DFT results

NH3 adsorbed on Ru(10-11); rev-vdW-DF2; shortest N-Ru distance (adsorbate N, surface Ru) 2.19 Å; intra-adsorbate N–H bond length 1.02 Å